Computed values

- Mg7Ag2 [C2/m]: r²SCAN density 3.57 g/cc, signed distance to the hull of all other phases (positive above) 51 meV per atom, crystal binding energy relative to isolated atoms 2.04 eV/atom, N(E_F) 0.26 per eV per atom
- ordered Hg0.8Cd0.2Se [I-4m2]: r²SCAN density 7.39 g/cc, signed distance to the hull of all other phases (positive above) 6 meV per atom, crystal binding energy relative to isolated atoms 1.91 eV/atom
- CaHg2 [P6/mmm]: r²SCAN density 9.68 g/cc, signed distance to the hull of all other phases (positive above) -31 meV per atom, N(E_F) 0.42 per eV per atom
- TiTaN [P4/nmm]: PBEsol density 10.82 g/cc, signed distance to the hull of all other phases (positive above) 61 meV per atom, N(E_F) 0.44 per eV per atom
- NdCoGe [P4/nmm]: r²SCAN density 7.58 g/cc, signed distance to the hull of all other phases (positive above) 26 meV per atom, N(E_F) 0.37 per eV per atom
- LaFeSi [P4/nmm]: revTPSS density 6.36 g/cc, N(E_F) 0.97 per eV per atom
- Y2Rh2Ge [C2/c]: r²SCAN density 7.64 g/cc, signed distance to the hull of all other phases (positive above) 42 meV per atom, crystal binding energy relative to isolated atoms 5.54 eV/atom, N(E_F) 0.65 per eV per atom
- half-Heusler MnCoSb: r²SCAN density 7.84 g/cc, signed distance to the hull of all other phases (positive above) 48 meV per atom, crystal binding energy relative to isolated atoms 3.64 eV/atom, N(E_F) 0.68 per eV per atom
- Ni2FeSbO6 [R3]: r²SCAN+U density 6.20 g/cc, signed distance to the hull of all other phases (positive above) 21 meV per atom
- Ga4Te [I4/m]: r²SCAN+rVV10 density 6.43 g/cc, signed distance to the hull of all other phases (positive above) 335 meV per atom, crystal binding energy relative to isolated atoms 2.76 eV/atom, N(E_F) 0.37 per eV per atom
- MoO2Br2 [Cc]: r²SCAN+D4 density 4.21 g/cc, signed distance to the hull of all other phases (positive above) -38 meV per atom
- LiH [Fm-3m]: r²SCAN density 0.82 g/cc, signed distance to the hull of all other phases (positive above) -126 meV per atom, crystal binding energy relative to isolated atoms 2.42 eV/atom; vs measured: density = 0.78 g/cm³ (cubic, 298 K), cohesive energy = 467.56 kJ/mol (standard enthalpy of atomisation at 298 K)
- CuMoO4-III: r²SCAN+U density 5.54 g/cc, signed distance to the hull of all other phases (positive above) -12 meV per atom
- Bi4GeTe7 [P-3m1]: r²SCAN+rVV10 density 7.44 g/cc, signed distance to the hull of all other phases (positive above) 11 meV per atom, crystal binding energy relative to isolated atoms 2.87 eV/atom; vs measured: density = 7.638 g/cm³ (trigonal, from X-ray cell)
- Cu2ZnSnSe2S2 [Fmm2]: r²SCAN density 5.18 g/cc, signed distance to the hull of all other phases (positive above) 22 meV per atom, crystal binding energy relative to isolated atoms 3.44 eV/atom
- Zn2InPN4 [Pmn21]: r²SCAN density 6.00 g/cc, signed distance to the hull of all other phases (positive above) -23 meV per atom, crystal binding energy relative to isolated atoms 3.94 eV/atom
- NiRhTeO6 [P42nm]: r²SCAN+U density 6.65 g/cc, signed distance to the hull of all other phases (positive above) 20 meV per atom
- beta-GaS [P63/mmc]: r²SCAN+rVV10 density 3.91 g/cc, signed distance to the hull of all other phases (positive above) -93 meV per atom, crystal binding energy relative to isolated atoms 3.81 eV/atom; vs measured: density = 3.86 g/cm³ (298 K)
- CaIrSn2 [Cmcm]: r²SCAN density 8.77 g/cc, signed distance to the hull of all other phases (positive above) -47 meV per atom, crystal binding energy relative to isolated atoms 4.53 eV/atom, N(E_F) 0.35 per eV per atom
- MgZr8 [Cmcm]: r²SCAN density 5.99 g/cc, signed distance to the hull of all other phases (positive above) 32 meV per atom, crystal binding energy relative to isolated atoms 5.22 eV/atom, N(E_F) 0.70 per eV per atom
- LaMnFeSi2 [I-4m2]: r²SCAN density 5.74 g/cc, signed distance to the hull of all other phases (positive above) 24 meV per atom, crystal binding energy relative to isolated atoms 4.78 eV/atom, N(E_F) 0.20 per eV per atom
- La2PbSi2 [Cmmm]: r²SCAN+rVV10 density 6.94 g/cc, signed distance to the hull of all other phases (positive above) -23 meV per atom, crystal binding energy relative to isolated atoms 5.03 eV/atom, N(E_F) 0.48 per eV per atom
- NdGaSb2 [I-42d]: r²SCAN density 7.08 g/cc, signed distance to the hull of all other phases (positive above) 73 meV per atom, N(E_F) 0.23 per eV per atom; vs measured: NdGaSb2 (tetragonal, I41/amd): density = 7.209 g/cm³ (single crystal, calculated from X-ray cell)
- Tb3Ga8 [Immm]: r²SCAN density 7.86 g/cc, signed distance to the hull of all other phases (positive above) 16 meV per atom, N(E_F) 0.26 per eV per atom
- Zr5Sn3N [P63/mcm]: r²SCAN density 7.67 g/cc, signed distance to the hull of all other phases (positive above) -14 meV per atom, crystal binding energy relative to isolated atoms 5.71 eV/atom, N(E_F) 0.50 per eV per atom
- AgCd2AlTe4 [I-42m]: r²SCAN density 5.48 g/cc, signed distance to the hull of all other phases (positive above) 1 meV per atom, crystal binding energy relative to isolated atoms 2.71 eV/atom
- ZrBi2H [R3m]: optB86b-vdW density 9.48 g/cc, signed distance to the hull of all other phases (positive above) 19 meV per atom, N(E_F) 0.37 per eV per atom
- Zn4OSe3 [P-43m]: r²SCAN density 5.47 g/cc, signed distance to the hull of all other phases (positive above) 123 meV per atom, crystal binding energy relative to isolated atoms 2.96 eV/atom
- Ta2Mo [P4/nmm]: r²SCAN density 14.80 g/cc, signed distance to the hull of all other phases (positive above) 73 meV per atom, crystal binding energy relative to isolated atoms 7.22 eV/atom, N(E_F) 0.82 per eV per atom
- Pt3Bi4Te2 [P31m]: r²SCAN+rVV10 density 11.73 g/cc, signed distance to the hull of all other phases (positive above) 26 meV per atom, crystal binding energy relative to isolated atoms 4.00 eV/atom, N(E_F) 0.38 per eV per atom
- MnCo3B4 [Pm]: r²SCAN density 7.30 g/cc, signed distance to the hull of all other phases (positive above) 56 meV per atom, crystal binding energy relative to isolated atoms 5.55 eV/atom, N(E_F) 0.44 per eV per atom
- Sr5Cr5O14 [R-3m]: r²SCAN density 5.10 g/cc, signed distance to the hull of all other phases (positive above) 9 meV per atom, crystal binding energy relative to isolated atoms 5.47 eV/atom, N(E_F) 0.41 per eV per atom